Computed values

LDA run on NbCr2Se6, neutral Nb-on-Cr antisite in a sheet, 27-atom cell finished: density of states within about 0.4 eV of the Fermi level = 0.473 states/eV per atom, spin polarisation near the Fermi level = 12.24 %, largest spin moment on one atom = 2.270 μB
HSE06 run on AgNi5Se8 (I-4m2, tetragonal), neutral Ag antisite on the Ni site (6-fold site), 28 atoms per supercell finished: density of states within about 0.4 eV of the Fermi level = 0.482 states/eV per atom
r²SCAN run on HgIn4Se3 (Pmn21, orthorhombic) finished: density of states within about 0.4 eV of the Fermi level = 0.068 states/eV per atom
PBEsol run on C3N2Ti8 (C2/m, monoclinic), Nb-for-Ti substitution (next to 3 C and 1 N), 1 out of 16 finished: density of states within about 0.4 eV of the Fermi level = 0.475 states/eV per atom
HISS run on TaW6Mo (P4/mmm) finished: density of states within about 0.4 eV of the Fermi level = 0.262 states/eV per atom
HSE06 run on AuCu3In8 (P422, tetragonal) finished: density of states within about 0.4 eV of the Fermi level = 0.299 states/eV per atom, energy of mixing from AuIn2 and CuIn2 in the I4/mcm structure = -6.513 meV/atom
LDA run on Al2CaPdPt (P4/nmm, tetragonal) finished: density of states within about 0.4 eV of the Fermi level = 0.490 states/eV per atom
r2SCAN+D3(BJ)+SOC run on Mg2AuIn (P4/mmm), neutral Au vacancy, 32-atom cell finished: density of states within about 0.4 eV of the Fermi level = 0.325 states/eV per atom
PBEsol run on PtNi5GeSi5 (Pm), neutral Ni vacancy (site 1 of 5), 24-atom cell finished: density of states within about 0.4 eV of the Fermi level = 0.296 states/eV per atom
revTPSS run on Ni3Si4 (C2/m, monoclinic) finished: density of states within about 0.4 eV of the Fermi level = 0.322 states/eV per atom
LDA run on Cr7Se8 (C2/m, monoclinic), neutral vacant Se site (site 2 of 3), 30 atoms per supercell finished: density of states within about 0.4 eV of the Fermi level = 0.575 states/eV per atom, spin polarisation near the Fermi level = 5.14 %, net spin moment of the cell = 8.114 μB, largest spin moment on one atom = 3.739 μB
vdW-DF-cx run on cubic perovskite BaMoO3 (Pm-3m, cubic), Nb-for-Ba substitution, 1 out of 8 (remark: doubtful: the cell's symmetry or starting geometry may have kept it from a lower structure) finished: density of states within about 0.4 eV of the Fermi level = 0.489 states/eV per atom
AM05 run on Cr3Se4 (P-1, triclinic), neutral Se antisite on the Cr site (site 2 of 2), 28 atoms per supercell finished: density of states within about 0.4 eV of the Fermi level = 0.487 states/eV per atom, spin polarisation near the Fermi level = 5.51 %, net spin moment of the cell = 2.948 μB, largest spin moment on one atom = 2.958 μB
HSE06 run on ordered Sn0.375Ge0.625 (Pmm2, orthorhombic), neutral vacant Sn site (site 2 of 3), 32 atoms per supercell finished: density of states within about 0.4 eV of the Fermi level = 0.178 states/eV per atom
r²SCAN run on GaNiSc (Imma, orthorhombic) finished: density of states within about 0.4 eV of the Fermi level = 0.633 states/eV per atom
HSE06 run on Mn5Si (P-62m, hexagonal) finished: density of states within about 0.4 eV of the Fermi level = 0.451 states/eV per atom